Calculated properties

the first intermediate in the dissolution of SiO2 in water, hydrolysing the Si-O bond of the cluster model Si(OSiH3)F2-OSiH3 (6 further explicit waters, in pure water, associative path; at this point: adduct) was studied in B3LYP-D4/C-PCM, where its length of the Si–O bond to the leaving group equals 1.651 Å. Within r2SCAN, heavily doped InSb (F-43m) with 6.25% substitution of Sb by Se ([Se] = 9.0×10²⁰ cm⁻³) (periodic impurity array (q = 0), undoped r2SCAN+rVV10 latt. params., w/o SOC) (remark: not checked against measurements) is found to have a theoretical bandgap of the undoped material of 0.106 eV. Within r²SCAN+rVV10, a free-standing (011) slab of polar orthorhombic (Pca21) HfO2 with 8 cation layers (polar along c, each face carrying 3 × 2 F in place of 3 O per 37 Å²) (remark: not checked against measurements; the bare film is only metastable) is found to have a ΔIP vs. bare film (bulk VBM reference, mean of both surfaces) of 2.98 eV. Within PBEsol, one Co atom adsorbed on two Ag monolayers grown pseudomorphically on Mo(110) (remark: not checked against measurements; the added element's arrangement is assumed) is found to have an adatom migration barrier for hopping in the second most favourable direction of 0.471 eV and an Ea for exchange with a surface atom of 0.813 eV. Y on Zr's site next to interstitial H in HfZrO4 (space group Pc) (polar orthorhombic phase, Hf and Zr in alternate (001) planes, charge +1, spin 1/2, about C1 symmetry, nucleus: Zr with 7 O at 2.07 to 2.20 Å and 1 H at 2.43 Å, 3.2 Å from the atom with the most spin) was studied in r²SCAN on HSE06 geometries (remark: a lower, rearranged state exists), where its quadrupolar coupling constant of ⁹¹Zr equals 10.8 MHz and its Voronoi spin population of the atom equals -0.005 electrons. Within rev-vdW-DF2, the band of the scissor of CH2 bonded to C and three Ru (one mode per cell) at the reacting site before the step ZnEt* → Zn* + Et* (earlier: ZnEt2 dissociates at its bond to Et) on clean (0001) surface of ruthenium (1.0 nm² per periodic cell) (remark: not checked against measurements) is found to have an absolute IR intensity A per cell (E-field perpendicular to the surface) of 0.0 km/mol. Within harmonic transition-state theory on r²SCAN+rVV10//rev-vdW-DF2, HCOOH* dissociation to COOH* + H* on CH2CHCH2/Ir(211) with 1.8 CH2CHCH2 species/nm² (slab cell with a surface area of 1.09 nm²) (remark: the same calculation in rev-vdW-DF2 missed its lab check on clean surfaces' barriers) is found to have a log10(k1/s⁻¹), forward step, T = 200 °C of 12.1, a log10(k1/s⁻¹), forward step, T = 300 °C of 12.3, a log10(k1/s⁻¹), forward step, T = 400 °C of 12.4 and a common logarithm of the rate constant of the back reaction in s⁻¹ per site, at 300 °C and unit coverages of 2.4. Within PBE0-D3(BJ)/SMD//B3LYP-D4, water-induced Si–Ge bond scission in aqueous Si(GeH3)(OH)F-GeH3 (a molecular model of SiGe) (associative pathway in pure water, 3 extra explicit H2O) (remark: this method missed its lab check; the change with temperature is unreliable; ωB97M-V's barriers for Ge and SiGe are far above those from measured etch rates) is found to have a log₁₀(k_TST/s⁻¹) per bond (pure H₂O, 80 °C) of 1.6 and a log₁₀(k_TST/s⁻¹) per bond (pure H₂O, 160 °C) of 2.0. Within ωB97M-V/SMD//B3LYP-D4, the formation of W(O)2(OH)(NH2) and W(O)2Cl(OH) from HCl and W(O)2(OH)(NHW(O)2(OH)) in an aqueous medium (solutes in molecular (undissociated) form, 1 M in pure water, implicit solvation only) (remark: checked against only a few measurements) is found to have a ΔG at 25 °C of -54.2 kJ mol⁻¹ and a change in electronic energy on reaction of -60.3 kJ mol⁻¹. A N dopant on an O site neighboring a Zn dopant on a Cu site in copper oxide Cu2O (space group Pn-3m, #224) (charge 0, C3v symmetry, local vibrational mode: the highest of 2, mainly a stretch of Zn-N) was studied in RPBE at r²SCAN's lattice (remark: its lab check passed, but had no case like this), where its ω_harm equals 697 cm^-1. Within r2SCAN, an In atom (bonded to 5 O; 3.53 Å from the defect) at an O vacancy holding one H (charge +1; as H on metal; the missing O was bonded to 1 In and 3 Zn; nearest metals Zn at 1.9 Å, Zn at 2.0 Å, In at 2.3 Å, Zn at 2.6 Å and Zn at 3.4 Å) in amorphous indium zinc oxide with an atomic In:Zn ratio of 1:2 (remark: not checked against measurements; a learned potential made the glass; without the cell's charged background, about 0.2 eV higher per unit of positive charge; with the core hole its sign may differ) is found to have an In 1s BE shift (initial state only) vs. mean In BE of the defect-free film of 0.19 eV and an initial-state In 1s core-level binding energy shift relative to the same atom in the defect-free structure of 0.11 eV. A Mg dopant on a Zn site neighboring a W dopant on an In site in indium gallium zinc oxide InGaZnO4 (space group P2/m, #10) (Ga and Zn ordered in rows, charge +1, spin 1, on the In site with 6 O at a mean 2.19 Å, about C1 symmetry, nucleus: Mg with 5 O at 1.96 to 2.21 Å, part of the defect, 3.57 Å from the atom with the most spin) was studied in HSE06 (remark: sensitive to the k-mesh), where its ²⁵Mg quadrupolar coupling constant CQ equals 3.54 MHz, its η_EFG equals 0.69 and its Voronoi spin population of the atom equals 0.001 electrons. the gas-phase ligand-exchange reaction Ga(C2H5)(CH3)2 + Zn(C2H5)2 → Ga(C2H5)2(CH3) + Zn(C2H5)(CH3) was studied in PW6B95-D3(BJ) on a saddle from the learned potential OrbMol-v2 (remark: not checked against measurements; DFT didn't confirm this saddle), where its electronic energy change from the separated reactants to the transition structure on the singlet potential energy surface equals -33.6 kJ mol⁻¹. A Sc dopant on a Ta site in tantalum silicide TaSi2 (space group P6_222, #180) (Δμi ≤ 0 and vacancy E_f ≥ 0 as the only bounds on the rich limits, no limits from other compounds) was studied in r2SCAN (remark: not checked against measurements), where its solution energy of Sc under Ta-rich conditions, relative to bulk Sc equals 0.24 eV and its solution energy of Sc under Si-rich conditions, relative to bulk Sc equals -1.14 eV. The reaction GeH3SiH3(g) + H* → GeH3* + SiH4(g) (exchange with a surface group; the molecule's Ge atom gives one of its own H atoms to the leaving group, and takes the surface's) at a surface Si atom on H-covered Si(111) (1.15 nm² cell) was studied in HSE06-D3(BJ)//r²SCAN+rVV10 with a CCSD(T) cluster correction (remark: not checked against measurements), where its activation energy from the adsorbed state equals 1.59 eV, its barrier height measured from the separated reactants equals 1.28 eV, its Ea,rev (from adsorbed products) equals 1.91 eV and its overall barrier Eb (biggest climb from any state to a downstream state, up to and including desorption) equals 1.59 eV. Within r2SCAN, InGaZnO4 (R3m) with Lu on 6.25% of the Ga sites (7.7×10²⁰ cm⁻³) (crystal with Ga and Zn in separate layers, periodic array of neutral dopants, at the undoped r2SCAN lattice, no spin-orbit coupling) (remark: not checked against measurements) is found to have a valence-band shift ΔEv relative to the undoped crystal, aligned at the host cores of 0.007 eV, a fraction of spectral weight preserved at the valence band edge of 99 %, a Lu contribution to the valence band maximum of 0.2 %, a dopant-induced CB edge shift (host-core reference) of 0.069 eV, a CBM spectral weight of 98 % and a proportion of the CBM wavefunction residing on Lu of 0.9 %. Vanadium (V, which isn't a vacancy) on La's site in hexagonal La2O3 (space group P-3m1) (net spin 3 μB at charge -1 and 4 μB at charge -2, in a metastable form at charge -1) was studied in DD-r²SCAN (remark: it has rearranged away from the named sites; such values missed their lab check), where its vertical photoionization energy for electron emission from charge state -2 equals 2.04 eV. the reaction Al(N(CH3)2)2(hfac)* → Al(N(CH3)2)2* + hfac* on Al/Cu-terminated η2-CuAl(001) (axes b < c < a) (hfac: hexafluoroacetylacetonate) was studied in rev-vdW-DF2 (remark: the barrier may be too low, as DFT didn't follow the whole path), where its stretched Al-O bond length in the TS geometry (bond breaking) equals 2.69 Å, its ν_imag of the transition state (magnitude, slab frozen) equals 50 cm^-1, its net Bader charge of the adsorbate at the transition state equals -2.22 e and its ΔE_ZPE‡ for the forward reaction equals -0.02 eV. the AlH(CH3)2* → AlH(CH3)* + CH3* step on a mixed Al/Ir-terminated IrAl(110) slab carrying 9.8 co-adsorbed F per nm² (slab cell with a surface area of 1.02 nm²) was studied in harmonic transition-state theory on r²SCAN+rVV10//rev-vdW-DF2 (remark: the same calculation in rev-vdW-DF2 missed its lab check on clean surfaces' barriers; the surface itself rearranges; the layer rearranges into a higher form than its reference, and a lower one may exist; an adsorbed state may be short-lived; the layer has a lower arrangement that the search missed; the saddle has no imaginary mode on a rigid slab; the search may have missed a lower arrangement of the layer; may include a further rebuilding of the surface), where its common logarithm of the rate constant of the back reaction in s⁻¹ per site, at 300 °C and unit coverages equals 5.8. The reaction Co(PEt3)* + 2 Cl* → CoCl2(PEt3)(g) at the added Co atom (originally bonded to 4 Cl) on CoCl2(10-14) with one added CoCl2 unit (1.49 nm² cell) was studied in rev-vdW-DF2//r²SCAN+rVV10 (remark: not checked against measurements; another spin state is close in energy), where its energy change on desorption of the etch product equals 1.90 eV. gaseous InH3(PH3) (name: trihydrido(phosphine)indium) was studied in binary-encounter-Bethe (BEB) theory on G0W0 levels//ωB97X-D3(BJ) (remark: not checked against measurements), where its electron-impact TICS at 70 eV equals 10.8 Å², its electron-impact TICS at 100 eV equals 10.2 Å², its electron-impact TICS at 200 eV equals 7.99 Å², its electron-impact TICS at 500 eV equals 4.71 Å² and its electron-impact TICS at 1000 eV equals 2.88 Å². Nb on Ga's site in beta-Ga2O3 (space group C2/m) (charge +1, spin 1/2, on the Ga site with 6 O at a mean 2.00 Å, about Cs symmetry, nucleus: Ga with 4 O at 1.82 to 1.88 Å, 3.49 Å from the atom with the most spin, mean of 2 alike) was studied in r²SCAN on HSE06 geometries (remark: rough, as it's sensitive to the k-mesh; the isotropic part lacks core polarization; in a test radical the isotropic part was over 25% off the all-electron value), where its A_iso(⁶⁹Ga) equals 13.9 MHz and its anisotropic part (A∥ − a_iso)/2 of the ⁶⁹Ga hyperfine interaction equals 0.66 MHz. An Al dopant on a Si site neighboring a Cl dopant on a C site in 4H-SiC (space group P6_3mc, #186) (4H polytype, charge +1, spin 1/2, on the hexagonal site of C and the hexagonal site of Si, about Cs symmetry, nucleus: Si with 3 C at 1.83 Å, 1 Cl at 2.48 Å and 3 Si at 2.62 to 2.64 Å, with the most spin) was studied in HSE06, where its Voronoi spin population of the atom equals 0.309 electrons, its PAW-sphere s spin population of the atom equals 0.015 electrons, its l = 1 component of the spin population in the atom's PAW sphere equals 0.132 electrons and its integrated d spin density inside the atomic PAW sphere equals 0.013 electrons. Within r²SCAN+rVV10, the polar Pca2₁ phase of ZrO2 with 3.12 cat.% Mg and 6.25 cat.% Nb (fully relaxed at zero stress, one Zr29Nb2MgO64 special quasirandom structure, uniform switching path that exchanges the polar and spacer layers) (remark: this method missed its lab check; another path to the same state is lower; real films switch at far lower fields) is found to have a homogeneous-switching coercive field from the path's steepest slope, forward of 13.3 MV/cm and a backward intrinsic coercive field (maximum-slope estimate from the switching path) of 14.0 MV/cm. Within r2SCAN, a C dopant on an O site neighboring the K interstitial in α-quartz SiO2 (space group P3_221, #154) (charge -1, atom: Si with 3 O at 1.64 to 1.68 Å and 1 C at 1.75 Å, part of the defect) is found to have a QTAIM atomic charge of Si in the ground state of 3.08 e and a change in Si Bader charge relative to the perfect crystal of -0.15 e. Within r2SCAN, Al substituting for Mo at the coincidence interface of tetragonal MoSi2(110) with TiN(001) (A = 1.06 nm² per solute, coincidence lattice of 6:12 surface meshes, azimuthal rotation 1.7°, TiN strained by 2.7% and -3.8%) (remark: not checked against measurements; an idealized interface, with no sites tried inside the TiN; a lower, rearranged form isn't counted) is found to have a min E_seg vs. substitutional solute in bulk MoSi2 (E_seg < 0: segregation favored) of -2.22 eV. Within RPBE on rescaled r²SCAN geometries, the Cl-O pair (Cl on Ni's site and O off-centre on a vacant Ni site) in NiAl (space group Pm-3m) (CsCl type structure, 108-site supercell) (remark: not checked against measurements; may include binding to the vacancy beside O; the two sharing one site, which wasn't tried, may be lower; the interaction reaches far, so further shells and periodic images may matter) is found to have an Eb of the most stable configuration found (Eb > 0 for attraction) of 0.571 eV. Within PBEsol ΔSCF on r²SCAN+rVV10 geometries, a C atom (bonded to O and Co; one of 2 alike) of intact adsorbed CoCp(CO)2 on clean MgO(100) slab (coverage = 0.71/nm2) (remark: its lab check passed, but had no case like this; less sure, as electrons probably drifted into a level that the hole pulls down) is found to have a C 1s BE (vs. E_vac of the adsorbate-free surface, one-point calibration to experiment) of 292.47 eV. The P interstitial in tantalum nitride TaN (space group P-6m2, #187) (host N forced off its site and replaced there by P, exposed to 1 bar P2 gas, compound formation suppressed) was studied in r2SCAN (remark: not checked against measurements; the small cell strains the interstitial, raising its energy), where its base-10 logarithm of the solid solubility of phosphorus at 100 °C in atoms per matrix atom equals -90.5, its base-10 logarithm of the solid solubility of phosphorus at 400 °C in atoms per matrix atom equals -52.3 and its base-10 logarithm of the solid solubility of phosphorus at 800 °C in atoms per matrix atom equals -34.5. The band of the antisymmetric Ga-N stretch of NH bonded to three Ga (mixed with the Ga-N stretch of NH2 bonded to Ga; 11 modes per cell) on (NH2 + H)/GaN(10-10) at full coverage (one NH2 atop each surface Ga, one H atop each surface N) (1.0 nm² per periodic cell) was studied in r²SCAN+rVV10, where its average length of the bonds undergoing the stretching vibration equals 1.949 Å and its longitudinal interatomic force constant (Cartesian IFC) of the bond equals 8.7 eV/Å². wurtzite CdSe (P63mc) with Br on 6.25% of the Se sites (1.1×10²¹ cm⁻³) (periodic array of neutral dopants, at the undoped r2SCAN+rVV10 lattice, no spin-orbit coupling) was studied in r2SCAN (remark: not checked against measurements), where its Fermi level position above the CBM (pristine host, same electron density, compensating jellium) equals 1.508 eV. a C dangling bond (backed by three Si, a C adatom over a second-layer C) with added SH near the interface of SiO2 on the polar faces of 4H-SiC (0.4 Å inside the amorphous SiO2 layer from interface 1, which it forms with the Si face ((0001)) of 4H-SiC) was studied in r2SCAN (remark: one site in one model; shallow levels aren't counted; a lower structure may be missing; the passivant also bonds to other atoms; the defect moves or rebonds away from this site; a nearby site is lower; a lower state of another sort isn't counted; its depth differs with its charge), where its equilibrium charge state for EF = E_VBM of 4H-SiC equals 2 e and its stable charge state for EF at the 4H-SiC conduction band minimum equals 0.00 e.